First-principles data

When SrCu6Ga6 in Immm, #71 is calculated with r2SCAN, the nearest neighbours (Cu–Cu) is 2.53 Å, the nearest neighbours (Cu–Ga) is 2.53 Å, the nearest neighbours (Ga–Ga) is 2.61 Å and the nearest neighbours (Sr–Ga) is 3.03 Å.

We ran r²SCAN+rVV10 on tin(II) iodide in C2/m, #12 and found that its elastic constant (C44) is 6.0 GPa, its elastic constant (C55) is 12.7 GPa, its elastic constant (C66) is 13.1 GPa, its elastic constant (C15) is -0.6 GPa, its elastic constant (C25) is -2.2 GPa and its elastic constant (C35) is -1.4 GPa.

When Ag3SbS4 in I-42m, #121 is calculated with r2SCAN, the field gradient Vzz (Sb) is 0.32 ×10²¹ V/m², the field gradient's asymmetry (Sb) is 0.00, the quadrupole coupling size (Sb) is 4.27 MHz, the highest NQR line (Sb) is 1.28 MHz, the field gradient Vzz (S) is 17.5 ×10²¹ V/m² and the field gradient's asymmetry (S) is 0.04.

When RbBiGeSe3 in P21/m, #11 is calculated with r²SCAN+rVV10, the volume is 31.3 Å³ per atom.